Computed values

PBE run on PtSn4 [Ccce], (110) surface, 8.4 Å film finished: density of states within about 0.2 eV of the Fermi level = 0.460 states/eV per atom
PBE run on (111) diamond cubic elemental tin surface, d_slab = 11.5 Å, hydrogen termination (remark: doubtful) finished: density of states within about 0.2 eV of the Fermi level = 0.028 states/eV per atom
PBE run on Pt2Mo-type VNi₂ finished: density of states within about 0.2 eV of the Fermi level = 0.846 states/eV per atom, mean Fermi velocity = 3.528 10⁵ m/s
PBEsol+D3 run on beta-strontium disilicide finished: density of states within about 0.2 eV of the Fermi level = 0.274 states/eV per atom
PBE run on (100) Al4 Mo1 Ru1 surface [Cmmm], film thickness 9.1 Å finished: density of states within about 0.2 eV of the Fermi level = 0.876 states/eV per atom
PBE run on Cu3Au-type PtNi₃ finished: density of states within about 0.2 eV of the Fermi level = 1.604 states/eV per atom, spin polarisation near the Fermi level = -70.88 %, largest spin moment on one atom = 0.763 μB
PBE run on Mo1 N2 Ti1 [P-6m2] finished: density of states within about 0.2 eV of the Fermi level = 0.340 states/eV per atom, mean Fermi velocity = 2.039 10⁵ m/s, shear modulus (Hill average) = 212.4 GPa, Young's modulus (Hill average) = 518.0 GPa, elastic constant C11 = 577.7 GPa, elastic constant C12 = 187.5 GPa
PBE run on MnP (manganese monophosphide) [Pnma] finished: density of states within about 0.2 eV of the Fermi level = 1.017 states/eV per atom
LDA run on awaruite (Ni₃Fe), (111) surface, film thickness 6.1 Å finished: density of states within about 0.2 eV of the Fermi level = 1.077 states/eV per atom, largest spin moment on one atom = 2.877 μB
PBE run on (100) N2 Ta1 V1 surface [Imm2], film thickness 5.8 Å finished: density of states within about 0.2 eV of the Fermi level = 0.767 states/eV per atom
PBEsol run on Au4 Cu1 [C2/m] finished: density of states within about 0.2 eV of the Fermi level = 0.295 states/eV per atom
r2SCAN run on NaTl-type LiZn [Fd-3m], (111) surface, 10.5 Å film (remark: doubtful) finished: density of states within about 0.2 eV of the Fermi level = 0.315 states/eV per atom
PBEsol run on ZrTi2N3 [Immm], (010) surface, 6.5 Å film finished: density of states within about 0.2 eV of the Fermi level = 0.408 states/eV per atom
PBE run on (100) Ir1 O4 Ti1 surface [I-4m2], film thickness 3.9 Å finished: density of states within about 0.2 eV of the Fermi level = 0.500 states/eV per atom
WC run on Ru (ruthenium metal), (0001) surface, film thickness 12.9 Å finished: density of states within about 0.2 eV of the Fermi level = 1.028 states/eV per atom
PBE run on Fe1 V1, thin film exposing the (110) face, ~10 Å thick, outermost V replaced by Ti (remark: doubtful) finished: density of states within about 0.2 eV of the Fermi level = 0.907 states/eV per atom, spin polarisation near the Fermi level = 20.70 %, largest spin moment on one atom = 0.629 μB
optB88-vdW run on MoReSe4 [Cm], sheet, 1 layer finished: density of states within about 0.2 eV of the Fermi level = 0.428 states/eV per atom
PBE run on (10-10) Mo1 N2 V1 surface [P-3m1], film thickness 9.6 Å finished: density of states within about 0.2 eV of the Fermi level = 0.502 states/eV per atom
WC run on fluorite-type nickel disilicide finished: density of states within about 0.2 eV of the Fermi level = 0.297 states/eV per atom, mean Fermi velocity = 6.626 10⁵ m/s
PBE+D3(BJ) run on Cd1 O4 Sn3 [Amm2] finished: density of states within about 0.2 eV of the Fermi level = 0.057 states/eV per atom
LDA run on Cl1 F1 Y2 [R3m] finished: density of states within about 0.2 eV of the Fermi level = 1.722 states/eV per atom, mean Fermi velocity = 1.230 10⁵ m/s
PBE run on TaP (tantalum monophosphide) [P-6m2], (11-20) surface, film thickness 11.6 Å finished: density of states within about 0.2 eV of the Fermi level = 0.465 states/eV per atom
r2SCAN run on (11-20) ordered Zr₀.₅Ti₀.₅C surface [R-3m], film thickness 6.4 Å (remark: doubtful) finished: density of states within about 0.2 eV of the Fermi level = 0.168 states/eV per atom
PBE run on ordered IrPdGe₀.₅Si₀.₅ [P3m1] finished: density of states within about 0.2 eV of the Fermi level = 0.533 states/eV per atom
MS2 run on (110) Cu1 Sn4 surface [Ccce], film thickness 8.3 Å finished: density of states within about 0.2 eV of the Fermi level = 0.390 states/eV per atom
PBEsol run on aurostibite (gold diantimonide), (001) surface, film thickness 6.7 Å finished: density of states within about 0.2 eV of the Fermi level = 0.620 states/eV per atom
PBEsol run on (001) Pt1 Ru2 surface [Immm], film thickness 4.1 Å finished: density of states within about 0.2 eV of the Fermi level = 1.734 states/eV per atom
r2SCAN run on (10-10) Au1 Pt1 surface [R-3m], film thickness 6.5 Å finished: density of states within about 0.2 eV of the Fermi level = 0.852 states/eV per atom
PBEsol run on (001) Nb1 P1 Zr1 surface [Pnma], film thickness 8.2 Å finished: density of states within about 0.2 eV of the Fermi level = 0.582 states/eV per atom
LDA run on Hf1 Se4 Ta1 [P2/m], ultrathin sheet, thickness 1 layer (remark: doubtful) finished: density of states within about 0.2 eV of the Fermi level = 0.358 states/eV per atom
r2SCAN+rVV10 run on 2H-TaS2 [P63/mmc], sheet, 1 layer finished: density of states within about 0.2 eV of the Fermi level = 0.755 states/eV per atom
PBEsol run on TiNbCu2 [P2/m] finished: density of states within about 0.2 eV of the Fermi level = 0.810 states/eV per atom